Calculated properties

| Formula | Space group | Case | Functional | Remark | Result |
|---|---|---|---|---|---|
| pair of bare Mo(110) and, as its reference, amorphous TiO2 with 4.1 OH/nm² | - | initial uptake of MoO2Br2 with no inhibitor, at 10 Pa precursor | transition-state theory on r2SCAN+rVV10 (no better than guessing on published processes) | this method missed its lab check on sticking probabilities; first steps on ideal surfaces, not a film's selectivity; one patch of a glass that a learned potential made; this approach missed its lab check on selectivity; uptake on Mo(110) may be too high; uptake on TiO2 may be too high | log10 of the uptake rate on Mo(110) over that on TiO2 (250 °C) 0.0; log10 of the uptake rate on Mo(110) over that on TiO2 (400 °C) 0.0; log10 of the uptake rate on Mo(110) over that on TiO2 (550 °C) 0.3 |
| one Ga interstitial in carbon-doped oxide (SiCOH) with a methyl-to-Si ratio of 1/3 | - | charge state q = +1, electron chemical potential at midgap, average over the cells' most stable sites | r²SCAN | not checked against measurements; the glass is a bond-switching model | solution energy (against bulk Ga) 1.36 eV; solution energy (against a free Ga atom) -1.48 eV |
| CaTiO3 (perovskite, 8 f.u.) with 1 Al-for-Ti and 1 Ta-for-Ti substitutions | - | lowest-energy config. found, stress = 0, SG P-1, pseudocubic a ≤ b ≤ c | LDA | not checked against measurements | lattice constant a 3.761 Å; lattice constant b 3.769 Å; lattice constant c 3.772 Å; volume per formula unit 53.47 Å³; mean bond angle at the anions that join octahedra 153.6 degrees; largest deviation of a cell angle from 90° 1.0 degrees |
| alpha-quartz SiO2 | P3221 | interstitial O next to interstitial O, in its lowest form at each charge | HSE06 | not checked against measurements | relaxation volume (charge -2, Fermi level at the valence band top) 35.7 Å³; relaxation volume (charge -2, Fermi level at the conduction band bottom) 2.0 Å³; slope of the formation energy with tensile biaxial strain in the (001) plane (charge -2, Fermi level at the valence band top) -147 meV/%; slope of the formation energy with tensile strain under uniaxial stress along [100] (charge -2, Fermi level at the valence band top, minimum over orientations) -104 meV/%; slope of the formation energy with tensile strain under uniaxial stress along [100] (charge -2, Fermi level at the valence band top, maximum over orientations) -40 meV/% |
| octafluorocyclobutane adsorbed on bare Ti(0001) | - | coverage 0.84 per nm², reacted: split into 6 × F (on Ti) and C4F2 (on Ti), 6 C-F bonds opened | vdW-DF2 | the same calculation in r2SCAN+rVV10 missed its lab check; other products may be lower | reactive adsorption energy from the gas (negative if exothermic) -21.21 eV |
| anatase TiO2 | - | (Mg_Ti–N_O) defect complex, minimum-energy configuration at every charge state | HSE06 | an unsure charge correction; the pair may not be bound; not checked against measurements | change in formation energy at a hydrostatic volume change of +1.5% (charge -3, Fermi level at the valence band top) -148 meV; change in formation energy at +2% biaxial strain in the (001) plane (charge -3, Fermi level at the valence band top) -561 meV; change in formation energy at +1% strain under uniaxial stress along [100] in the most favourable orientation (charge -3, Fermi level at the valence band top) -122 meV |
| gas-phase dissociation MoCp2(NH2)2⁺ (rearranged) → MoCp2(NH2) + NH2⁺ | - | - | ωB97M-V//ωB97X-D3(BJ) | not checked against measurements | dissociation energy at 0 K 7.16 eV |
| amorphous In-Zn-O with In:Zn = 1:5 | - | O atom (bonded to 1 In and 3 Zn; 3.22 Å from the defect) at an O vacancy holding one H (charge -1; as H on metal; the missing O was bonded to 3 In; nearest metals In at 2.1 Å, In at 2.1 Å, In at 2.3 Å, In at 3.5 Å and Zn at 3.5 Å) | LAK on r2SCAN geometries | such values missed their lab check; a learned potential made the glass; it may ionize in a larger cell; metals trap two of the electrons, and in HSE06 such forms are almost never as stable as charge +1 | quadrupole coupling C_Q of ¹⁷O 2.63 MHz |
| BN | F-43m | F on N's site, charge +2, no free-carrier scattering, 1e20 defects/cm³ | PBEsol (partly with r2SCAN force constants) + T-matrix and Boltzmann transport | the same calculation in r2SCAN missed its lab check on dopants that give free carriers; the defect's scattering is probably a little low | lattice thermal conductivity at 300 K (with only the defect's force-constant change) 469 W/(m K) |
| gaseous AlH2(NH2) | - | name: amidodihydridoaluminium | ωB97M-V//ωB97X-D3(BJ) | - | change in the cation's energy on relaxing from the neutral's geometry -0.59 eV |
| BH adsorbed on Cu(111) | - | slab area 0.9 × 10⁻¹⁴ cm² per cell | r2SCAN+rVV10//rev-vdW-DF2 | lies above a mixture of thinner and denser layers in rev-vdW-DF2 | mean formation energy per adsorbate (4.4 per nm², against BH3(g) and H2(g)) -1.13 eV; mean formation energy per adsorbate (8.9 per nm², against BH3(g) and H2(g)) -1.14 eV; mean formation energy per adsorbate (13.3 per nm², against BH3(g) and H2(g)) -1.09 eV |
| pair of neutral Cl and Ir atoms in vacuum | - | lowest state found, E(AB) − E(A) − E(B) | scalar-relativistic MP2 | not checked against measurements | interaction energy (0.9 Å apart) 213.9 eV |
| amorphous Ga-Zn-O with Ga:Zn = 1:2 | - | metal with the most spin at interstitial H (charge 0; with a neutral H atom or a hole on O) | LAK on r2SCAN geometries | not checked against measurements; a learned potential made the glass; the isotropic part lacks core polarization; such forms are almost never the stable ones; some sites aren't minima in HSE06; some sites ionize in HSE06 | isotropic ⁶⁷Zn hyperfine coupling (mean over 8 sites where that is Zn) -34.0 MHz; isotropic ⁶⁷Zn hyperfine coupling (lowest of 8 sites where that is Zn) -54.0 MHz; isotropic ⁶⁷Zn hyperfine coupling (highest of 8 sites where that is Zn) 27.0 MHz; scatter (1σ) of the isotropic ⁶⁷Zn hyperfine coupling (over 8 sites where that is Zn) 26 MHz |
| V_O near the SiO2/4H-SiC interface, polar (0001) and (000-1) faces | - | 5.2 Å into the amorphous SiO2 from interface 1, the Si face, (0001), of 4H-SiC against SiO2, total charge 0, reaction: Si-Si + H2 → Si-H + H-Si | HSE06 | one path at one site in one model; not checked against measurements | energy of the initial state relative to the neutral site alone and H2 in the gas 0.14 eV; energy of the transition state relative to the neutral site alone and H2 in the gas 2.16 eV; energy of the final state relative to the neutral site alone and H2 in the gas -1.19 eV |
| ReCoB | Pnma, #62 | geometry optimized at the r²SCAN level, axis convention b < a < c | r2SCAN + SOC | - | mean Fermi velocity 2.04 ×10⁵ m/s |
| amorphous In-Ga oxide (In:Ga = 3:1) | - | O atom (bonded to 2 In and 1 Ga; 3.41 Å from the defect) at interstitial H (charge -1; as H on metal; nearest metals Ga at 1.5 Å, Ga at 3.0 Å, In at 3.0 Å, Ga at 3.1 Å and Ga at 3.2 Å) | LAK on r2SCAN geometries | such values missed their lab check; a learned potential made the glass; usually not the lowest form at this charge; the sign means little, as η is near 1 | quadrupole coupling C_Q of ¹⁷O 1.13 MHz |
| a-InGaZnO4 (cooling rate 3 K/ps) | - | Ga atom (bonded to 4 O; 3.46 Å from the defect) at an O vacancy holding two H (charge 0; as two H on metals; the missing O was bonded to 2 In and 1 Zn; nearest metals In at 2.0 Å, In at 2.1 Å, Zn at 2.2 Å, Ga at 2.9 Å and Zn at 3.3 Å) | LAK on r2SCAN geometries | such values missed their lab check; a learned potential made the glass | quadrupole coupling C_Q of ⁷¹Ga 16.1 MHz |
| MoP | P-6m2, #187 | unsupported (0001) film with a thickness of 1.75 nm, made, 11 atomic layers thick, Mo-terminated top and bottom, top side covered with 5.5 ordered F adatoms per nm² | r²SCAN | - | height of F above the film's highest atom 1.47 Å; shortest distance from adsorbed F to Mo 2.27 Å |
| the gas-phase reaction Rh(dmap)3 → Rh(dmap)2 + dmap | - | dmap: 1-dimethylamino-2-propoxo | PBE0-D3(BJ) | not checked against measurements | bond dissociation enthalpy at 298 K 173.5 kJ/mol; reaction entropy at 298 K and 1 bar 265 J/(mol K) |
| wurtzite BeO | - | C_i, minimum-energy geometry along the jump path | PBEsol | a rival form or path lies close; not checked against measurements | lowest principal value of the elastic dipole (positive if it expands the crystal) (charge -2, Fermi level at the valence band top) 15.2 eV; middle principal value of the elastic dipole (positive if it expands the crystal) (charge -2, Fermi level at the valence band top) 26.5 eV; highest principal value of the elastic dipole (positive if it expands the crystal) (charge -2, Fermi level at the valence band top) 36.8 eV |
| TiSi | Pnma, #62 | unsupported (001) film with a thickness of 0.5 nm, made, 8 atomic planes, Si/Ti termination top and bottom, bulk-truncated distance to the next Si/Ti layer 1.13 Å, 300 K, I ∥ [100] | r²SCAN | not checked against measurements | ballistic conductance per width 2.65 G₀/nm; ballistic conductance per cross-sectional area 0.411 ×10¹⁵ S/m²; ratio to the bulk's ballistic conductance per area 1.72; ratio to the bulk's conductivity (at the same constant relaxation time) 1.47 |
| amorphous Ga-Zn-O with Ga:Zn = 5:1 | - | Ga atom (bonded to 4 O at 1.83 to 1.86 Å) (the higher in coupling of 2 such), melt-quench model no. 2, without defects | r2SCAN with semicore states | such values missed their lab check; a learned potential made the glass | quadrupole coupling C_Q of ⁷¹Ga 29.7 MHz |
| β-Ga2O3:Zr (C2/m) with [Zr] = 1.6×10²¹ cm⁻³ (4.17% of the Ga sites) | - | periodic array of neutral dopants, site beside 6 O, at the undoped r2SCAN lattice, site symmetry m | r²SCAN | not checked against measurements | lattice strain along a if the cell were freed 0.914 %; lattice strain along b if the cell were freed 0.816 %; lattice strain normal to a and b if the cell were freed 0.602 %; linear lattice strain per dopant density 4.90 Å³; calculated change in the band gap from the dopants' lattice strain alone -0.186 eV |
| wurtzite-type GaN with zinc substituted on 16.7% and hafnium on 16.7% of the cation sites | - | (0001) film, -2% biaxial strain, one Ga32Zn8Hf8N48 SQS | r2SCAN+rVV10 | this method missed its lab check | optical permittivity perpendicular to c 5.85; optical permittivity along c 6.12 |
| third intermediate in the aqueous cleavage of the Si-N bond of Si(NHSiH3)(NH2)2-NH2 (a cluster model of silicon nitride) by acid hydrolysis with H3O⁺ | - | 3 further explicit waters, etchant at 1 mol/L, associative path; at this point: adduct | B3LYP-D4/C-PCM | - | Si-N distance (bond to the leaving group) 1.989 Å; Si-O distance (new bond) 1.658 Å; angle between the new bond and the bond to the leaving group 86 degrees |
| gas-phase reaction TiCl3(OEt) → TiCl3(OH) + C2H4 | - | - | ωB97M-V//PBE0-D3(BJ) | not checked against measurements | reaction enthalpy at 298 K 79.2 kJ/mol; Gibbs energy of reaction at 298 K and 1 bar 30 kJ/mol; Gibbs energy of reaction at 500 K and 1 bar -6 kJ/mol; Gibbs energy of reaction at 700 K and 1 bar -42 kJ/mol |
| an O vacancy holding one H in amorphous In-Ga-Zn oxide (In:Ga:Zn = 2:1:2) | - | charge 0, with H bonded to Zn at 1.86 Å, In at 1.93 Å, In at 2.23 Å, and 2.35 Å from the nearest O | r²SCAN | a learned potential made the glass | Bader charge of H -0.49 e |
| gaseous RuCl(CO)⁻ | - | triplet, anion of: carbonylchlororuthenium | ωB97X-D3(BJ) | - | Ru-Cl distance 2.410 Å; Ru-C distance 1.801 Å; C-Ru-Cl angle 180 degrees |
| VSi2 | P6_222, #180 | random distribution of vanadium vacancies, concentration 17% on the vanadium sublattice, 5.8 per 100 sites overall | LDA on PBEsol geometries | - | density of states at the Fermi level 0.41 states/(eV atom) |
| wurtzite GaN | P63mc | Cr on Ga's site, charge 0, spin 3/2, about C1 symmetry, nucleus: Cr with 4 N at 1.95 to 1.99 Å, part of the defect and with the most spin | r2SCAN on HSE06 geometries | - | net spin on the atom (in its Voronoi cell) 2.750 electrons |
| Ga-substituted polar orthorhombic Hf0.5Zr0.5O2 with Ga on 6.25% of cation sites and 1.56% of the O sites vacant to compensate it | - | coherent with the (001) plane of the polar phase at -3% biaxial strain, in its own most stable orientation, one SQS supercell (Hf15Zr15Ga2O63) | HSE06 on r2SCAN+rVV10 geometries | not checked against measurements | calculated band gap (counting any defect levels) 5.13 eV |
| Nb | Im-3m, #229 | Mg_Nb | PBEsol | this method makes the host too soft in shear; a doubtful electronic state; this method missed its lab check | change in formation energy at a hydrostatic volume change of -1.5% 25 meV; change in formation energy at a hydrostatic volume change of +1.5% -32 meV; change in formation energy at -2% biaxial strain in the (110) plane 14 meV; change in formation energy at +2% biaxial strain in the (110) plane -3 meV; change in formation energy at -1% strain under uniaxial stress along [100] 4 meV; change in formation energy at +1% strain under uniaxial stress along [100] -8 meV |